DFT results

tetragonal TiFeNi4Al2 (P4/mmm), (112) facet | PET-MAD | adsorption energy of intact NH3 from a machine-learned potential, with geometries optimized by the same potential: -1.25 eV
tetragonal TaPt (P4/mmm), (201) facet | DFT (r2SCAN) | surface energy σ: 2.71 J m-2
cubic Ni2Cu2Zn3Ge (Pn-3m) | hybrid DFT (HSE06) | theoretical energy gap: 0.00 eV
monoclinic Cu2Al2Te3S (C2) | r2SCAN+rVV10 | K_0: 65 GPa
hexagonal Sc4As3Se (P-6m2) | DFT (r2SCAN) | heat of formation: -1.66 eV atom⁻¹
monoclinic MnAl7Nb7WO32 (Pm) | r2SCAN0 (remark: the magnetic order is undecided) | maximum atomic magnetic moment μ_max: 4.07 μ_B | J_s: 0.10 T
CuAsTe (Pnma) | DFT (r2SCAN) | shear modulus of elasticity: 23 GPa | Young modulus: 61 GPa
tetragonal Cs3ThRu4Si2P2 (P4/nmm), rich: Cs | r2SCAN+rVV10 | γ of the most easily formed face in its most favorable termination at the cesium-rich extreme: 0.10 J m-2
trigonal Mn7Pt2I14 (P-3) | r2SCAN+U+rVV10 | K_0: 20 GPa
orthorhombic BeZn2Si3As6 (Fdd2) | DFT (r2SCAN) | shear modulus of elasticity: 53 GPa | Young modulus: 130 GPa
catangasite (calcium tantalum gallium silicate) | hybrid DFT (HSE06) | theoretical energy gap: 5.88 eV
RbSbS3 (P21) | DFT (r2SCAN) | mean atomic volume: 30.7 Å³ per atom
Ru2ZrSi (Fm-3m) | DFT (r2SCAN) | shear modulus of elasticity: 113 GPa | Young modulus: 292 GPa
rhombohedral Sc3InS6 (R3) | the study of doping limits (r2SCAN, against HSE06's band edges) | n-type dopability limit below the conduction-band minimum (CBM): 0.10 eV | p-type Fermi-level pinning energy above the valence-band maximum: 0.70 eV
orthorhombic InGa3Sb4 (Pmn21) | r2SCAN+rVV10 | shear modulus of elasticity: 31 GPa | Young modulus: 78 GPa
SrBi2O4 (C2/c) | r2SCAN+U | shear modulus of elasticity: 17 GPa | Young modulus: 42 GPa
Sc2ZrTa2C4 (R-3m) | DFT (r2SCAN) | theoretical density: 8.18 g/cm³ | energy relative to competing phases: 3 meV/atom | cohesive energy: 7.50 eV atom⁻¹ | Fermi-level density of states: 0.33 per eV per atom
monoclinic ThIr2As (P21/c) | DFT (r2SCAN) | mean atomic volume: 19.7 Å³ per atom
trigonal NaMgHf2B6 (P-3m1) | DFT (r2SCAN) | mean atomic volume: 11.7 Å³ per atom
orthorhombic LaCu2NiFe4O12 (Immm) | r2SCAN+U | shear modulus of elasticity: 98 GPa | Young modulus: 253 GPa
rhombohedral Dy2O3 (dysprosium sesquioxide) (R-3m) | hybrid DFT (HSE06) (remark: 4f levels left out) | theoretical minimum direct energy gap: 4.60 eV [measured: Dy2O3 (Ia-3): band gap 5.0 eV]
orthorhombic HfGe (Cmcm) | r2SCAN+rVV10 | theoretical density: 11.63 g/cm³ | cohesive energy: 6.08 eV atom⁻¹ | Fermi-level density of states: 0.287 per eV per atom
rhombohedral Li7TaO6 (R3) | DFT (r2SCAN) | r2SCAN electronic dielectric constant: 3.23
trigonal Ti4Ir2C3 (P-3m1) | DFT (r2SCAN) | mean atomic volume: 11.8 Å³ per atom